monoclinic CoCu$_5$Al$_4$(0 1 0) slab (space group C2/m, No. 12), 7.9 Å film by HSE06 (remark: doubtful) => work function 4.68 eV
tetragonal W$_5$Mo(1 1 0) slab (space group P4/mmm, No. 123), 4.5 Å film by PBEsol => work function 4.65 eV